Simulation summary

[r2SCAN meta-GGA] low-density amorphous InGaZnO4 (4.75 g/cm³), O atom (bonded to 1 In, 1 Ga and 1 Zn; 3.77 Å from the defect) at an O vacancy holding one H (charge -1; as H on metal; the missing O was bonded to 3 In; nearest metals In at 1.7 Å, In at 1.7 Å, In at 2.2 Å, Zn at 3.1 Å and Zn at 3.3 Å) (remark: such values missed their lab check; a learned potential made the glass; it may ionize in a larger cell; metals trap two of the electrons, and in HSE06 such forms are almost never as stable as charge +1): ¹⁷O NMR quadrupolar coupling parameter C_Q = 5.96 MHz, EFG tensor asymmetry = 0.47
[r2SCAN ΔSCF] 4H-CSi (space group No. 186), magnesium dopant on a silicon site adjacent to a carbon vacancy, 4H polytype, charge -2, on the C site with 4 Si at 1.88 to 1.90 Å and the Si site with 4 C at 1.88 to 1.89 Å, atom: C with 3 Si at 1.81 to 1.82 Å and 1 Mg at 2.10 Å, 2.1 Å from the defect (remark: such values missed their lab check): C 1s core-level shift relative to the same site in the perfect crystal = -1.95 eV, ΔEB(C 1s) relative to the perfect-crystal C site average = -1.98 eV, C 1s BE shift due to initial-state effects, relative to the same lattice site in the pristine bulk = -1.90 eV, screening contribution to the C 1s binding-energy shift with respect to the corresponding site in the pristine crystal = -0.05 eV
[PBEsol on rescaled r2SCAN geometries] TiC (space group Fm-3m), O trapped at a vacancy of Ti, O next to 5 Ti and 2 C, host C displaced off the lattice sites (remark: not checked against measurements; the lone vacancy reconstructs, with host C displaced off the lattice sites): Eb of interstitial O to the vacancy (no ZPE, Eb > 0 for attraction) = 3.55 eV, zero-point-corrected vacancy binding energy E_bind of interstitial O (ZPE from r2SCAN, positive when binding is favorable) = 3.54 eV
[r2SCAN+rVV10] bare iridium (111) substrate, band of the bend of CH bonded to two C and Ru (mixed with the C-C stretch of CH bonded to two C and Ru; the highest in wavenumber of 6 such; 2 modes per cell) at the reacting site after the step RuCp2 → Ru(C5H5)* + C5H5*, cell covering 1.0 square nanometres (remark: such values missed their lab check in r2SCAN+rVV10; the product may have lower forms): harmonic freq. (intensity-weighted avg.) = 1441 cm⁻¹, harmonic wavenumber ν̃ of the deuterated analogue (D instead of H) = 1321 cm⁻¹
[r2SCAN meta-GGA] amorphous In-Ga mixed oxide with a molar In-to-Ga ratio of 1:5, Ga atom (bonded to 4 O; 3.56 Å from the defect) at an O vacancy with one H 3.0 Å away (charge -1; as H on metal; the missing O was bonded to 3 Ga; the metals nearest to the vacant site are Ga at 1.4 Å, Ga at 1.7 Å, Ga at 2.2 Å, Ga at 3.5 Å and Ga at 3.5 Å) (remark: such values missed their lab check; a learned potential made the glass; metals trap two of the electrons, and in HSE06 such forms are almost never as stable as charge +1; includes a lasting rearrangement of the glass; the sign means little, as η is near 1): C_Q(⁷¹Ga) = 13.5 MHz, EFG tensor asymmetry = 0.92
[LAK on r2SCAN geometries] amorphous multicomponent oxide with In, Ga and Zn cations in a mole ratio of 3:1:1, In atom (bonded to 4 O and 1 H; to 6 O without the defect; 1.86 Å from the defect) at interstitial H (charge -1; as H on metal; nearest metals Zn at 1.6 Å, In at 1.9 Å, In at 3.0 Å, In at 3.4 Å and In at 3.5 Å) (remark: such values missed their lab check, which had only other elements; a learned potential made the glass; usually not the lowest form at this charge): indium-115 quadrupolar coupling C_Q = 271 MHz
[HSE06 (partly with r2SCAN force constants) + T-matrix and Boltzmann transport] beta-N4Si3, cadmium dopant on a silicon site, -2 charge state, 1 × 10²⁰ defects per cm³, excluding scattering by free carriers, isotropic average (remark: the same calculation in r2SCAN missed its lab check on dopants that give free carriers; the defect's scattering is probably a little low; this method makes the pure crystal's conductivity far too high): defect-induced thermal resistivity at room temperature = 14 m K/kW
[HSE06 hybrid DFT] OZn, copper dopant on a zinc site adjacent to a sodium dopant on a zinc site, lowest-energy configuration for each charge state (remark: not checked against measurements): lowest eigenvalue of the elastic dipole tensor in charge state 0 (positive for lattice expansion) = 3.3 eV, P2 (q = 0), elastic dipole tensor eigenvalue with P1 ≤ P2 ≤ P3 (positive for expansion) = 3.4 eV, largest eigenvalue of the defect force-dipole tensor at charge 0 (positive when the defect expands the lattice) = 5.6 eV
[HISS + transition-state theory with a kT/h prefactor] Si dangling bond back-bonded to three C atoms near the SiO2/4H-SiC(11-20) interface, 0.8 Å into the 4H-SiC from interface 1, total charge 0, reaction: Si-H + HF → Si-F + H2 (remark: one path at one site in one model; an end point may not be fully relaxed; not checked against measurements): base-10 logarithm of the zero-point-corrected forward rate in s⁻¹ at 125 °C = -13.8, base-10 logarithm of the zero-point-corrected forward rate in s⁻¹ at 400 °C = -2.7, log10 of the backward rate constant in s⁻¹, including ZPE correction, at 125 °C = -6.4, log10 of the backward rate constant in s⁻¹, including ZPE correction, at 400 °C = 1.7
[HSE06 hybrid DFT] a Si dangling bond (backed by three O) with added Br near the interface of SiO2 on Si0.75Ge0.25(110) strained to Si, 4.3 Å into the amorphous SiO2 from interface 2 (remark: one site in one model; shallow levels aren't counted; a lower structure may be missing): stable charge state q for EF anywhere in the Si0.75Ge0.25 band gap = 0.00 e
[B2GP-PLYP-D3(BJ)//ωB97X-D3(BJ)] gaseous Co(CO)(NO)(NCMe), name: (acetonitrile)(carbonyl)(nitrosyl)cobalt (remark: not checked against measurements; the double hybrid and the other functionals disagree; the ion may have a lower form): adiabatic electron affinity (AEA) for forming the rearranged anion = 0.02 eV
[r2SCAN + T-matrix and Boltzmann transport] MgO, bismuth dopant on a magnesium site, [defect] = 1×10²⁰ cm⁻³, q = +3, ignoring scattering from mobile carriers (remark: this method missed its lab check on dopants that give free carriers; the defect's scattering is probably a little low): κL (300 K, defect IFC perturbation only) = 43.5 W/m·K